compound, system, method, remark, effective polar phonon frequency [cm-1]
tetragonal (P42/nmc) HfO2 with Al on 3.12% of the cation sites and Ta on 3.12% of the cation sites, "stress-free, one quasi-random Hf30AlTaO64 cell", r2SCAN+rVV10, "the tetragonal cell is distorted, and is tetragonal only on average; the cell is held, and may deform if free", 195
"P21/c-phase Hf0.5Zr0.5O2 doped with lanthanum (6.25% of cations), with oxygen vacancies on 1.56% of oxygen sites for charge compensation and on another 1.56% without compensation", "fully relaxed, single Hf15Zr15La2O62 SQS", r2SCAN+rVV10, "the gap is narrow, which makes responses unsure", 333
"tetragonal (P42/nmc) Hf0.5Zr0.5O2 doped with Mg on 3.12% of the cation sites, with compensating vacancies on 1.56% and uncompensated vacancies on 3.12% of the O sites", "fully relaxed, single Zr16Hf15MgO61 SQS", r2SCAN+rVV10, "the tetragonal cell is distorted, and is tetragonal only on average; the cell is held, and may deform if free", 245
"V/N co-substituted tetragonal Hf0.5Zr0.5O2 of space group P42/nmc, with V on 6.25% of cation sites and N on 3.12% of anion sites", "fully relaxed, single Hf15Zr15V2O62N2 SQS", r2SCAN+rVV10, "the cell is held, and may deform if free", 188
charge-compensated Fe-doped tetragonal ZrO2 (P42/nmc) with Fe on 6.25% of cation sites and vacancies on 1.56% of O sites, "fully relaxed, single Zr30Fe2O63 SQS", r2SCAN+rVV10, "the cell is held, and may deform if free", 205
ZrO2 in the polar orthorhombic Pca2_1 structure with La replacing 6.25% of the cations and O vacancies on 1.56% (compensating) and 3.12% (uncompensated) of the O sites, "fully relaxed, single Zr30La2O61 SQS", r2SCAN+rVV10, "the gap is narrow, which makes responses unsure", 296
Si-doped tetragonal HfO2 (P42/nmc) with 6.25% of the cation sites substituted, "fully relaxed, single Hf30Si2O64 SQS", r2SCAN+rVV10, "the tetragonal cell is distorted, and is tetragonal only on average; the cell is held, and may deform if free", 199
"tetragonal (P42/nmc) ZrO2 with La on 12.5% of the cation sites and compensating vacancies on 3.12% of the O sites, with the dopants filling adjacent cation planes in turn, normal to the polar phase's a axis", "no applied stress or strain, modeled with a Zr28La4O62 cell", r2SCAN+rVV10, "the tetragonal cell is distorted, and is tetragonal only on average; the cell is held, and may deform if free", 198